Q: What does r²SCAN+rVV10 give for AgGeTe₂ in C2/m?
A: The enthalpy of formation is -0.08 eV per atom.